Computed values

We ran harmonic transition-state theory on optB88-vdW//rev-vdW-DF2 on SiCl4* → SiCl3* + Cl* on O-precovered, Si-terminated tetragonal WSi2(112) (2.4 O/nm²) (in-plane cell area 1.24 nm²) (remark: the same calculation in rev-vdW-DF2 missed its lab check on clean surfaces' barriers; the layer has a lower arrangement that the search missed; counts from the reactant's rearranged layer; the top may be too high, as its layer is in a higher form than the reactant's) and found that its log10 γ (reaction probability per gas-phase collision with the surface, no blocking by the layer, 300 °C) is -7.1.
We ran LAK on r2SCAN geometries on an In atom (neighbours O at 2.13, 2.15, 2.15, 2.19 and 2.21 Å; nearest metal In at 3.29 Å; 5.07 Å from the defect) at an O vacancy holding one H (charge 0; as H on metal; the missing O was bonded to 1 In, 1 Ga and 1 Zn; nearest metals Ga at 2.0 Å, In at 2.1 Å, Zn at 2.5 Å, Zn at 3.3 Å and Zn at 3.7 Å) in amorphous InGaZnO_x (In/Ga/Zn molar ratio 5/1/6) (remark: a learned potential made the glass; it may ionize in a larger cell; this form is never the stable one in HSE06) and found that its site-projected s spin magnetisation (PAW sphere) is 0.002 electrons, its p-projected spin density integrated over the atomic PAW sphere is 0.001 electrons and its d-orbital spin population in the atom's PAW sphere is 0.000 electrons.